Computed values

[r²SCAN with semicore states] amorphous InGaZnO4, Ga atom (bonded to 4 O at 1.82 to 1.87 Å) (the lower in coupling of 2 such), defect-free, quenched sample 7 (remark: such values missed their lab check; a learned potential made the glass): C_Q (e²qQ/h) of ⁷¹Ga = 8.0 MHz